Calculated properties

DFT-r2SCAN gives tetragonal ordered Cd0.5Zn0.5GeAs2 in I-4 a one-dimensional rms displacement of Cd atoms at 0 K of 0.044 Å, a one-dimensional rms displacement of Zn atoms at 0 K of 0.049 Å, a one-dimensional rms displacement of Ge atoms at 0 K of 0.041 Å and a one-dimensional rms displacement of As atoms at 0 K of 0.042 Å. DFT-r2SCAN gives rhombohedral Y6SeO12 in R-3 a one-dimensional rms displacement of Y atoms at 0 K of 0.035 Å, a one-dimensional rms displacement of Se atoms at 0 K of 0.031 Å and a one-dimensional rms displacement of O atoms at 0 K of 0.054 Å. r²SCAN+rVV10 predicts that trigonal InSiS3 in P-31m has a one-dimensional rms displacement of In atoms at 0 K of 0.042 Å, a one-dimensional rms displacement of Si atoms at 0 K of 0.048 Å and a one-dimensional rms displacement of S atoms at 0 K of 0.052 Å. DFT-r2SCAN predicts that orthorhombic Al10Ge2O19 in Cmc2_1 has a one-dimensional rms displacement of Al atoms at 0 K of 0.043 Å, a one-dimensional rms displacement of Ge atoms at 0 K of 0.034 Å and a one-dimensional rms displacement of O atoms at 0 K of 0.053 Å. DFT-r2SCAN predicts that monoclinic AuCuSe2S2 in P2_1/m has a one-dimensional rms displacement of Cu atoms at 0 K of 0.052 Å, a one-dimensional rms displacement of Au atoms at 0 K of 0.033 Å, a one-dimensional rms displacement of Se atoms at 0 K of 0.043 Å and a one-dimensional rms displacement of S atoms at 0 K of 0.052 Å. DFT-r2SCAN gives tetragonal Ru2YbP2 in I4/mmm a one-dimensional rms displacement of Yb atoms at 0 K of 0.034 Å, a one-dimensional rms displacement of Ru atoms at 0 K of 0.032 Å and a one-dimensional rms displacement of P atoms at 0 K of 0.044 Å. r²SCAN+rVV10 gives orthorhombic CaKBr3 in Pnma a one-dimensional rms displacement of K atoms at 0 K of 0.072 Å, a one-dimensional rms displacement of Ca atoms at 0 K of 0.055 Å and a one-dimensional rms displacement of Br atoms at 0 K of 0.057 Å. r²SCAN+rVV10 predicts that BaAs2P in C2/m has a one-dimensional rms displacement of Ba atoms at 0 K of 0.041 Å, a one-dimensional rms displacement of As atoms at 0 K of 0.045 Å and a one-dimensional rms displacement of P atoms at 0 K of 0.051 Å. r²SCAN+U gives CuNiF4 in P21/c a one-dimensional rms displacement of Cu atoms at 0 K of 0.041 Å, a one-dimensional rms displacement of Ni atoms at 0 K of 0.040 Å and a one-dimensional rms displacement of F atoms at 0 K of 0.062 Å. DFT-r2SCAN predicts that hexagonal HoO3H3 in P6_3/m has a one-dimensional rms displacement of Ho atoms at 0 K of 0.032 Å, a one-dimensional rms displacement of O atoms at 0 K of 0.060 Å and a one-dimensional rms displacement of H atoms at 0 K of 0.151 Å. DFT-r2SCAN predicts that cubic Co7Ti4Ge6 in Im-3m has a one-dimensional rms displacement of Ti atoms at 0 K of 0.046 Å, a one-dimensional rms displacement of Co atoms at 0 K of 0.039 Å and a one-dimensional rms displacement of Ge atoms at 0 K of 0.037 Å. DFT-r2SCAN gives trigonal GaBiSeO6 in P-31c a one-dimensional rms displacement of Bi atoms at 0 K of 0.032 Å, a one-dimensional rms displacement of Ga atoms at 0 K of 0.037 Å, a one-dimensional rms displacement of Se atoms at 0 K of 0.032 Å and a one-dimensional rms displacement of O atoms at 0 K of 0.055 Å. DFT-r2SCAN predicts that Tb2TiO5 in Pnma has a one-dimensional rms displacement of Tb atoms at 0 K of 0.030 Å, a one-dimensional rms displacement of Ti atoms at 0 K of 0.036 Å and a one-dimensional rms displacement of O atoms at 0 K of 0.055 Å. DFT-r2SCAN gives monoclinic CuLa2S4 in P2_1/c a one-dimensional rms displacement of La atoms at 0 K of 0.038 Å, a one-dimensional rms displacement of Cu atoms at 0 K of 0.058 Å and a one-dimensional rms displacement of S atoms at 0 K of 0.055 Å. DFT-r2SCAN gives orthorhombic AlLiNa2P2 in Cmce a one-dimensional rms displacement of Na atoms at 0 K of 0.073 Å, a one-dimensional rms displacement of Li atoms at 0 K of 0.085 Å, a one-dimensional rms displacement of Al atoms at 0 K of 0.051 Å and a one-dimensional rms displacement of P atoms at 0 K of 0.052 Å. r²SCAN+U predicts that rhombohedral HfMnO3 in R-3 has a one-dimensional rms displacement of Mn atoms at 0 K of 0.044 Å, a one-dimensional rms displacement of Hf atoms at 0 K of 0.028 Å and a one-dimensional rms displacement of O atoms at 0 K of 0.055 Å. DFT-r2SCAN predicts that monoclinic RuZnLaSrO6 in Pc has a one-dimensional rms displacement of Sr atoms at 0 K of 0.040 Å, a one-dimensional rms displacement of La atoms at 0 K of 0.035 Å, a one-dimensional rms displacement of Zn atoms at 0 K of 0.041 Å, a one-dimensional rms displacement of Ru atoms at 0 K of 0.030 Å and a one-dimensional rms displacement of O atoms at 0 K of 0.059 Å. DFT-r2SCAN gives monoclinic Tm3NdS6 in P2_1/m a one-dimensional rms displacement of Nd atoms at 0 K of 0.035 Å, a one-dimensional rms displacement of Tm atoms at 0 K of 0.034 Å and a one-dimensional rms displacement of S atoms at 0 K of 0.050 Å. DFT-r2SCAN gives α-PbO2 a one-dimensional rms displacement of Pb atoms at 0 K of 0.029 Å and a one-dimensional rms displacement of O atoms at 0 K of 0.060 Å. r²SCAN+rVV10 gives K4OBr2 in I4/mmm a one-dimensional rms displacement of K atoms at 0 K of 0.073 Å, a one-dimensional rms displacement of O atoms at 0 K of 0.066 Å and a one-dimensional rms displacement of Br atoms at 0 K of 0.060 Å. DFT-r2SCAN gives monoclinic MnHC2O3 in P2_1/c a one-dimensional rms displacement of Mn atoms at 0 K of 0.049 Å, a one-dimensional rms displacement of H atoms at 0 K of 0.136 Å, a one-dimensional rms displacement of C atoms at 0 K of 0.056 Å and a one-dimensional rms displacement of O atoms at 0 K of 0.066 Å. DFT-r2SCAN gives LaErO3 in Pnma a one-dimensional rms displacement of La atoms at 0 K of 0.035 Å, a one-dimensional rms displacement of Er atoms at 0 K of 0.029 Å and a one-dimensional rms displacement of O atoms at 0 K of 0.061 Å. DFT-r2SCAN gives cubic Co3Fe5 in Im-3m a one-dimensional rms displacement of Fe atoms at 0 K of 0.037 Å and a one-dimensional rms displacement of Co atoms at 0 K of 0.037 Å. DFT-r2SCAN predicts that orthorhombic Zn2MgS3 in Imm2 has a one-dimensional rms displacement of Mg atoms at 0 K of 0.059 Å, a one-dimensional rms displacement of Zn atoms at 0 K of 0.048 Å and a one-dimensional rms displacement of S atoms at 0 K of 0.051 Å. DFT-r2SCAN gives cementite-type Cr3C a one-dimensional rms displacement of Cr atoms at 0 K of 0.038 Å and a one-dimensional rms displacement of C atoms at 0 K of 0.055 Å. DFT-r2SCAN gives tetragonal RuMg2O4 in P4_122 a one-dimensional rms displacement of Mg atoms at 0 K of 0.049 Å, a one-dimensional rms displacement of Ru atoms at 0 K of 0.030 Å and a one-dimensional rms displacement of O atoms at 0 K of 0.052 Å. DFT-r2SCAN predicts that hexagonal Ta4SrO11 in P6_322 has a one-dimensional rms displacement of Sr atoms at 0 K of 0.038 Å, a one-dimensional rms displacement of Ta atoms at 0 K of 0.028 Å and a one-dimensional rms displacement of O atoms at 0 K of 0.055 Å. DFT-r2SCAN predicts that orthorhombic Tb2SiO4Se in Pbcm has a one-dimensional rms displacement of Tb atoms at 0 K of 0.032 Å, a one-dimensional rms displacement of Si atoms at 0 K of 0.039 Å, a one-dimensional rms displacement of O atoms at 0 K of 0.053 Å and a one-dimensional rms displacement of Se atoms at 0 K of 0.042 Å. r²SCAN+rVV10 predicts that rhombohedral Ba2NBr in R-3m has a one-dimensional rms displacement of Ba atoms at 0 K of 0.041 Å, a one-dimensional rms displacement of N atoms at 0 K of 0.080 Å and a one-dimensional rms displacement of Br atoms at 0 K of 0.051 Å. DFT-r2SCAN gives monoclinic HfCu2Ba2S5 in C2/m a one-dimensional rms displacement of Ba atoms at 0 K of 0.041 Å, a one-dimensional rms displacement of Cu atoms at 0 K of 0.051 Å, a one-dimensional rms displacement of Hf atoms at 0 K of 0.035 Å and a one-dimensional rms displacement of S atoms at 0 K of 0.051 Å. DFT-r2SCAN predicts that L12 Pt3V has a one-dimensional rms displacement of V atoms at 0 K of 0.041 Å and a one-dimensional rms displacement of Pt atoms at 0 K of 0.028 Å. DFT-r2SCAN gives hexagonal VAlY3S7 in P6_3 a one-dimensional rms displacement of Y atoms at 0 K of 0.041 Å, a one-dimensional rms displacement of Al atoms at 0 K of 0.050 Å, a one-dimensional rms displacement of V atoms at 0 K of 0.043 Å and a one-dimensional rms displacement of S atoms at 0 K of 0.050 Å.